pseudomorphic Cu overlayer on clean cubic TaN(100), θ = 1 ML by r2SCAN+rVV10 (remark: depends on the slab's thickness, as the crystal is unstable; includes a change of the substrate itself; a soft, vacancy-free slab, unlike the real crystal) -> q_Bader per atom (first layer) -0.10 e